With r²SCAN+U, we obtain for rhombohedral ZnNi₂SeO₆ in R-3 (temperature: 300) a four-phonon contribution to the total scattering rate of heat-carrying phonons at room temperature (BTE, r2SCAN+U) of 10.5 % and a mean free path at which the normalized cumulative κph reaches 0.5 at room temperature in r²SCAN+U BTE calculations of 17.0 nm. With the Bethe-Salpeter equation for an X-ray absorption spectrum (on r²SCAN's bands), we obtain for SOF2 in Cm a BSE-calculated cross-section σ at the first peak of the sulfur K-edge NEXAFS spectrum of 0.70 Mb. Calculations on kusachiite (Bi₂CuO₄) with r²SCAN+U (remark: without scattering by spins) yield an a-axis lattice thermal conductivity κ_lat at room temperature (r2SCAN+U, phonon BTE) of 4.64 W/(m·K), a lattice thermal conductivity along the b axis at room temperature (BTE, r2SCAN+U) of 4.64 W/(m·K), a κph ∥ c (300 K, BTE, r2SCAN with Hubbard U) of 5.69 W/(m·K), a maximum directional κL at room temperature from the r2SCAN+U phonon Boltzmann transport equation of 5.69 W/(m·K) and a r2SCAN+U BTE mean phonon thermal conductivity at room temperature neglecting phonon-isotope scattering of 5.00 W/(m·K). Calculations on cristobalite-type PON in I2₁2₁2₁ with r²SCAN yield a volume of 12.4 Å³ per atom. With r²SCAN, we obtain for cubic CsAgSiTe₃ in P2₁3 an enthalpy of formation of -0.44 eV atom⁻¹. Calculations on monoclinic Rb₃NaLuTaO₆ in C2 with r²SCANh yield a calculated Eg^dir of 5.19 eV, a mass per unit volume of 6.54 g/cm^3 and an energy relative to competing phases of 61 meV per atom. Calculations on cubic AcAs in Fm-3m (temperature: 300) with r²SCAN+rVV10 yield a c-axis lattice thermal conductivity at room temperature from the Boltzmann transport equation with r2SCAN of 11.44 W/(m·K). Calculations on the (0001) surface of LaY3Rh3PtSbTe3 in R3m with r²SCAN+rVV10 (remark: may be polar) yield a specific surface energy of 1.28 J/m². With Boltzmann equation in PET-MAD, on a structure that the potential relaxed and DFT didn't, we obtain for cubic GaN in F-43m (temperature: 300) a proportion of lattice thermal conductivity due to interband phonon tunnelling at room temperature (Boltzmann transport, machine-learned interatomic potential) of 1.00 %, a τ_4ph⁻¹/τ_tot⁻¹ for heat-carrying phonons at room temperature (machine-learned potential, Boltzmann equation) of 6.9 %, a κ-weighted median phonon MFP (MLIP, BTE, 300 K) of 263.9 nm, a κL along a at room temperature (MLIP, BTE) of 219.95 W/(m·K), a lattice thermal conductivity κb at room temperature from BTE calculations with an ML potential of 219.95 W/(m·K) and a κL along c at room temperature (MLIP-BTE) of 219.95 W/(m·K). When GaN (P63mc) is measured, the thermal conductivity is 2 W/(cm K) (single crystal, 1e+18 carriers per cm³, in the basal plane, 298 K, n-type, laser flash) and the thermal conductivity is 2 W/(cm K) (single crystal, 1e+18 carriers per cm³, along c, 298 K, n-type, laser flash). With r²SCAN+U, we obtain for tetragonal Zn₃MnO₄ in I-42m a mass per unit volume of 5.36 g/cm^3 and an energy relative to competing phases of 22 meV per atom. Calculations on monoclinic HgBe₅I₁₂ in C2 with r²SCAN yield an enthalpy of formation of -0.61 eV atom⁻¹. Calculations on cubic Ca₇MgPd in F-43m with r²SCAN yield an imaginary part of the interband dielectric function averaged over 800–2500 nm of 30.5, an average C_abs/V of a small sphere in water (λ = 700–1350 nm) of 5.2 μm² per μm³ and an average C_abs/V of a small sphere in water (λ = 400–700 nm) of 70.1 μm² per μm³. With r²SCAN, we obtain for rhombohedral Ca₂Ni₉Ga₈ in R-3m a lowest principal resistivity ρ_min at room temperature (phonon scattering only) of 7.82 μΩ cm, a maximum-to-minimum directional resistivity ratio of 5.50, an electrical resistivity due to phonon scattering at 77 K, calculated with Ziman's formula and the r2SCAN functional of 2.79 μΩ cm, a temperature coefficient of the phonon-limited resistivity at room temperature in r2SCAN of 0.360 % per K, an electron transport lifetime τtr at room temperature (Drude model, r2SCAN) of 17.2 fs and a ħω_p (r²SCAN) of 4.07 eV. Calculations on rhombohedral (NO)(PF₆) in R3m with HSE06 yield a calculated bandgap energy of 4.07 eV. Calculations on a (010) slab of orthorhombic Ca₂PdO₄ in Pbam with r²SCAN yield a specific surface energy of 1.37 J/m². Calculations on a (111) slab of orthorhombic Co₃NiB₂ in Pma2 with r²SCAN yield a specific surface energy of 2.84 J/m². Calculations on PtBr2 in Pnnm with HSE06 yield a calculated bandgap energy of 2.47 eV. Calculations on monoclinic NaGaSb₄ in C2 with r²SCAN+rVV10 yield a mass per unit volume of 5.36 g/cm^3 and an energy of cohesion of 2.71 eV atom⁻¹. With r²SCAN+rVV10, we obtain for Cs2MgSn in P63/mmc an enthalpy of formation of -0.20 eV atom⁻¹. Calculations on trigonal Zr₂O in P-31m (spin-orbit: if heavy) with r²SCAN yield a r2SCAN electron-phonon resistivity at room temperature in the lowest-resistivity direction, including any SOC correction of 26.90 μΩ cm, a maximum-to-minimum directional resistivity ratio from r2SCAN with any spin-orbit coupling correction of 2.59, a phonon contribution to the electrical resistivity at 77 K (Ziman formula) of 5.94 μΩ cm, a phonon-limited TCR at room temperature (r2SCAN, including any SOC correction) of 0.381 % per K, an electron Drude lifetime τD at room temperature from r2SCAN, with spin–orbit correction if any of 16.7 fs and a Drude plasma frequency from r2SCAN, SOC-corrected where applicable of 2.54 eV. With r²SCAN, we obtain for monoclinic Y₈P₃S₄ in C2/m a magnetic moment of 0.00 Bohr magnetons per atom. Calculations on the (100) surface of K2PbUO6 in Fm-3m with r²SCAN yield a specific surface energy of 0.77 J/m². With r²SCAN, we obtain for the (112) surface of Th3PoO8 in Cm a specific surface energy of 0.94 J/m². With PBE0, we obtain for tetragonal NdOCl in P4/nmm a mass per unit volume of 5.82 g/cm^3.